DFT results

Calculations on tetragonal cerium disilicide in I4_1/amd with r2SCAN meta-GGA yield a Bader partial charge averaged over Ce sites of 1.39 e and a Bader partial charge averaged over Si sites of -0.69 e. With r2SCAN+rVV10, we obtain for tetragonal niobium oxytrichloride in P4_2/mnm a Bader partial charge averaged over Nb sites of 2.62 e, a Bader partial charge averaged over O sites of -1.10 e and a Bader partial charge averaged over Cl sites of -0.51 e. With r2SCAN meta-GGA, we obtain for orthorhombic silver hexathiohypodiphosphate in P2_12_12_1 a Bader partial charge averaged over Ag sites of 0.46 e, a Bader partial charge averaged over P sites of 1.26 e and a Bader partial charge averaged over S sites of -0.73 e. Calculations on triclinic C36H36Fe2O2S2Sn in P1 with r2SCAN+rVV10 yield a Bader partial charge averaged over Fe sites of 0.84 e, a Bader partial charge averaged over Sn sites of 1.71 e, a Bader partial charge averaged over H sites of 0.06 e, a Bader partial charge averaged over C sites of -0.16 e, a Bader partial charge averaged over O sites of -1.33 e and a Bader partial charge averaged over S sites of 1.35 e.